[PBEsol] ordered Ga₀.₅Al₀.₅P₀.₅Sb₀.₅ (R3m), (11-20) surface, 8.2 Å film: IP = 4.90 eV
[LDA] VCoSi (F-43m), (110) surface, 11.5 Å film (remark: doubtful: it includes the strain energy of another functional's geometry): E_surf = 3.06 J m⁻²